{"formula": "MgInBi", "sg": "F-43m", "xc": "PET-OMAD-S (machine-learned potential)", "lowest optical phonon at the zone centre (negative if imaginary) [cm⁻¹]": 60.35}